Calculated properties

r²SCAN run on an O vacancy with added H near the interface of amorphous SiO2 on amorphous InGaZnO4 (model 2), 6.4 Å into the amorphous InGaZnO4 from interface 2 (remark: one site in one model; includes a wider rearrangement of the stack; a lower structure may be missing; the passivant doesn't stay bonded at the defect; not checked against measurements) finished: binding energy (positive if bound) relative to interstitial H 5.0 Å into the amorphous InGaZnO4 (Fermi level at the VBM of amorphous InGaZnO4) = 0.00 eV, binding energy (positive if bound) relative to interstitial H 5.0 Å into the amorphous InGaZnO4 (Fermi level at mid-gap of amorphous InGaZnO4) = 0.00 eV, binding energy (positive if bound) relative to interstitial H 5.0 Å into the amorphous InGaZnO4 (Fermi level at the CBM of amorphous InGaZnO4) = 0.00 eV